Calculated properties

We ran r2SCAN + SOC on holes in LiBiF6 (space group R-3) (remark: The holes are so heavy that they may hop rather than move in bands, which the calculation assumes) and found that its Seebeck coefficient (1e+18 cm⁻³ doping, 900 K) is 958 μV/K, its Seebeck coefficient (1e+19 cm⁻³ doping, 900 K) is 760 μV/K, its Seebeck coefficient (1e+20 cm⁻³ doping, 900 K) is 561 μV/K and its Seebeck coefficient (1e+21 cm⁻³ doping, 900 K) is 363 μV/K. When free holes in Au₃NbTe₄ (space group P4̄3m, #215) is calculated with r2SCAN + SOC (remark: The undoped crystal's own electrons and holes change the coefficient by 10 μV/K or more up to 10¹⁸ per cm³ at 900 K, and the second set's often at heavier doping and lower temperature too. Those values hang on the gap, and on giving electrons and holes the same relaxation time. r2SCAN usually makes a gap too narrow. HSE06 gives these bands a gap of 1.46 eV), the Seebeck coefficient (1e+18 cm⁻³ doping, 900 K) is 580 μV/K, the Seebeck coefficient (1e+19 cm⁻³ doping, 900 K) is 421 μV/K, the Seebeck coefficient (1e+20 cm⁻³ doping, 900 K) is 244 μV/K and the Seebeck coefficient (1e+21 cm⁻³ doping, 900 K) is 130 μV/K.